DFT results

In the lab, ZnSe (F-43m) shows a band gap of 2.7 eV (bulk). GW (G0W0@PBE) gives zinc-blende ZnSe (space group F-43m) a calculated min. direct gap of 2.363 eV. LAK predicts that cubic Re<sub>3</sub>Si (space group Pm-3n) has a calculated band-gap energy of 0.00 eV.